DFT results

crystal; symmetry; theory; result
Li2MnSnSe4; Pmn21; r²SCAN+rVV10; total magnetic moment per atom 0.0 Bohr magnetons per atom
LuAcCl6; P312; r²SCAN+rVV10; average volume per atom 33 Å3/atom